Simulation summary

When C₂₂H₂₀CuN₄O₆ in P1̄ is calculated with r²SCAN+rVV10, the electron effective mass at 6° from [11̄0] is 5.5 mₑ.